DFT results

According to r2SCAN+rVV10 with HSE06 band edges, As vacancy in GeAsSe (C2/m) (in the growth that favours it most) has a formation energy with Fermi level in mid gap of 1.57 eV.
At the r2SCAN+rVV10 with HSE06 band edges level, N vacancy in C20H14N2O8 (P-1) (in equilibrium with the phases into which the crystal would decompose) (remark: further charges may be stable) shows a formation energy with Fermi level in mid gap of 1.92 eV.